Crystal; Space group; Method; Result
Ag4SeTe2; C2/m; r²SCAN; resistivity–mean free path product along the worst axis 175 ×10⁻¹⁶ Ω m²
C3H5N9O3; P2_1; r2SCAN+rVV10; "mean atoms-in-molecules (AIM) basin volume for C 6.4 Å³; mean atoms-in-molecules (AIM) basin volume for H 3.1 Å³; mean atoms-in-molecules (AIM) basin volume for O 16.4 Å³; mean atoms-in-molecules (AIM) basin volume for N 11.9 Å³"